| Formula | System | Functional | Remark | Shift of the average ΔBE (O 1s − Ga 2p) from its value in crystalline β-Ga2O3 [eV] | Change in the site-averaged binding-energy spacing ΔE_B(O 1s − Zn 2p) on going from crystalline ZnO to the sample [eV] |
|---|---|---|---|---|---|
| amorphous Ga-Zn mixed oxide with a molar Ga-to-Zn ratio of 1:2 | sample 3, generated by quenching, no defect introduced | HSE06 ΔSCF on r2SCAN geometries | such values missed their lab check; a learned potential made the glass | -0.12 | -0.07 |